| Crystal | Symmetry | measured | Functional | K_0 [GPa] |
|---|---|---|---|---|
| Ra₅BiSc₂O₇ | P4/mmm, no. 123 | - | r2SCAN meta-GGA | 69 |
| Y₆WO₁₂ | R3̄, no. 148 | - | r2SCAN+rVV10 | 160 |
| V9S16 | C2/m | - | r2SCAN meta-GGA | 27 |
| ordered Cs₀.₅K₁.₅SiAs₂ | Cm, no. 8 | - | r2SCAN+rVV10 | 23 |
| wurtzite MnO | - | MnO (manganosite, Fm-3m): bulk modulus 149 GPa (single crystal, 298 K, adiabatic) | r2SCAN+U | 118 |
| Er₃RhB₄ | Pmmm, no. 47 | - | DFT (PBEsol) | 154 |
| HgIn₂GeN₄ | I4̄2m, no. 121 | - | r2SCAN meta-GGA | 147 |
| YAu₂ | I4/mmm, no. 139 | - | r2SCAN+rVV10 | 115 |
| CsMg₂Cu₃P₂ | R3̄m, no. 166 | - | DFT (PBEsol) | 37 |
| CsTi₄Ru₁₀Al₄Sb₂ | I4/mmm, no. 139 | - | r2SCAN meta-GGA | 88 |
| AcNiC₂ | Pmc2₁, no. 26 | - | r2SCAN meta-GGA | 127 |
| Ta₂₈HgTe₄Se₄ | P4mm, no. 99 | - | r2SCAN+rVV10 | 51 |